r2SCAN+rVV10 with HSE06 band edges run on Br1 N1 Th1 (space group P4/nmm), thorium self-interstitial, in the growth regime where the defect forms most readily finished: ΔE_f(q = +4) with the Fermi energy at the VBM = -1.33 eV, ΔE_f(q = +3) with the Fermi energy at the VBM = -0.02 eV
r2SCAN with HSE06 band edges run on MgSiP2 (space group Pna21), Mn on Mg's site, in the growth that favours it most (remark: further charges may be stable) finished: ΔE_f(q = +2) with the Fermi energy at the VBM = 0.75 eV, ΔE_f(q = 0) with the Fermi energy at the VBM = 0.19 eV
r2SCAN with HSE06 band edges run on Ca4 O9 Ta2 (space group P21/c), calcium self-interstitial, in the growth regime where the defect forms most readily (remark: further charges may be stable) finished: ΔE_f(q = +1) with the Fermi energy at the VBM = 0.51 eV
r2SCAN with HSE06 band edges run on Bi2 O7 Si2 (space group C2/m), vanadium substituting for bismuth, in the growth regime where the defect forms most readily finished: ΔE_f(q = +2) with the Fermi energy at the VBM = -1.76 eV, ΔE_f(q = +1) with the Fermi energy at the VBM = -0.92 eV, ΔE_f(q = 0) with the Fermi energy at the VBM = 0.65 eV, ΔE_f(q = -1) with the Fermi energy at the VBM = 3.34 eV
r2SCAN with HSE06 band edges run on monoclinic RbTaO3 (space group C2/m), Mo on Ta's site, site 4i at 0.26 0 0.7, in the growth that favours it most finished: ΔE_f(q = 0) with the Fermi energy at the VBM = 0.71 eV
r2SCAN with HSE06 band edges run on wolframite-type InVO4 (space group P2/c), Cl on O's site, site 4g at 0.25 0.12 0.61, in the growth that favours it most (remark: further charges may be stable) finished: ΔE_f(q = +1) with the Fermi energy at the VBM = -0.70 eV
r2SCAN with HSE06 band edges run on B1 Co1 Mg1 O4 (space group Pnma), cobalt antisite on the magnesium site, in the growth regime where the defect forms most readily finished: ΔE_f(q = 0) with the Fermi energy at the VBM = 0.37 eV
r2SCAN with HSE06 band edges run on BaSbO2Cl (space group Cmcm), Fe on Sb's site, in the growth that favours it most finished: ΔE_f(q = +1) with the Fermi energy at the VBM = 0.12 eV, ΔE_f(q = 0) with the Fermi energy at the VBM = 0.56 eV
r2SCAN with HSE06 band edges run on Bi4 Ge3 O12 (space group I-43d), bismuth self-interstitial, in the growth regime where the defect forms most readily finished: ΔE_f(q = +1) with the Fermi energy at the VBM = 0.87 eV
r2SCAN with HSE06 band edges run on Ga1 I3 O9 (space group P63), oxygen self-interstitial, equilibrated with the crystal's decomposition phases finished: ΔE_f(q = +2) with the Fermi energy at the VBM = -1.68 eV, ΔE_f(q = +1) with the Fermi energy at the VBM = -0.26 eV
r2SCAN with HSE06 band edges run on NaBa4Sb3O12 (space group Im-3m), La on Ba's site, in the growth that favours it most (remark: further charges may be stable) finished: ΔE_f(q = +1) with the Fermi energy at the VBM = -2.21 eV, ΔE_f(q = 0) with the Fermi energy at the VBM = 1.37 eV
r2SCAN with HSE06 band edges run on corundum-type In2O3, aluminum substituting for indium, in the growth regime where the defect forms most readily finished: ΔE_f(q = +1) with the Fermi energy at the VBM = 0.07 eV, ΔE_f(q = 0) with the Fermi energy at the VBM = 0.93 eV
r2SCAN with HSE06 band edges run on Ca4 N4 Si1 (space group P21/c), nitrogen self-interstitial, in the growth regime where the defect forms most readily (remark: further charges may be stable) finished: ΔE_f(q = +3) with the Fermi energy at the VBM = 0.17 eV, ΔE_f(q = +2) with the Fermi energy at the VBM = 0.19 eV
r2SCAN with HSE06 band edges run on F22 O2 Sr1 Zr6 (space group P63mc), chlorine substituting for oxygen, Wyckoff position 2b at (1/3, 2/3, 0.35), growth conditions that minimize the defect formation energy (remark: The perfect crystal gains by a distortion that a defect or a carrier set off in another calculation, so it is probably unstable at 0 K, and these numbers are for the undistorted form) finished: ΔE_f(q = 0) with the Fermi energy at the VBM = 0.90 eV
r2SCAN with HSE06 band edges run on cubic perovskite BaZrO3, zirconium self-interstitial, in the growth regime where the defect forms most readily finished: ΔE_f(q = +4) with the Fermi energy at the VBM = -9.13 eV, ΔE_f(q = +3) with the Fermi energy at the VBM = -5.29 eV, ΔE_f(q = +2) with the Fermi energy at the VBM = -1.32 eV, ΔE_f(q = -2) with the Fermi energy at the VBM = 15.43 eV
r2SCAN with HSE06 band edges run on ordered MgSe0.5S0.5 (space group P3m1), manganese substituting for magnesium, Wyckoff position 1b at (1/3, 2/3, 0.48), growth conditions that minimize the defect formation energy finished: ΔE_f(q = +3) with the Fermi energy at the VBM = 0.51 eV, ΔE_f(q = +2) with the Fermi energy at the VBM = -0.27 eV, ΔE_f(q = +1) with the Fermi energy at the VBM = -0.46 eV, ΔE_f(q = 0) with the Fermi energy at the VBM = 0.06 eV